Task: estimate the DFT (r2SCAN) result for monoclinic NaN$_3$.
Answer: electron DOS mass m$_{de}$ 1.4 m_e, CB effective density of states at room temperature 4.1e+19 per cm³, energy separation to the next conduction band 1.51 eV, m$_h$* 3.1 m_e, DOS effective mass m*$_{DOS}$ (holes) 3.7 m_e and effective DOS N$_v$ (T = 300 K) 1.8e+20 per cm³

Q: What does r2SCAN+rVV10 give for C$_4$O$_8$N$_8$Cl$_4$ (#14)?
A: The electron DOS mass m$_{de}$ is 18 m_e, the CB effective density of states at room temperature is 2e+21 per cm³, the energy separation to the next conduction band is 0.00 eV, the m$_h$* is 6.1 m_e, the DOS effective mass m*$_{DOS}$ (holes) is 12 m_e and the effective DOS N$_v$ (T = 300 K) is 9.9e+20 per cm³.